| compound | symmetry | case | method | calculated band gap [eV] |
|---|---|---|---|---|
| Y2PdAuAl4 | Amm2 | (010) surface, 10.9 Å film | hybrid DFT (HSE06) | 0.00 |